A Zn atom (bonded to 4 O at 1.87 to 2.04 Å) in low-density amorphous structure of InGaZnO4 at 5.53 grams per cubic centimetre (defect-free, quenched sample 3) was studied in HSE06 on r²SCAN geometries (remark: such values missed their lab check; a learned potential made the glass), where its C_Q(⁶⁷Zn) equals 29.1 MHz.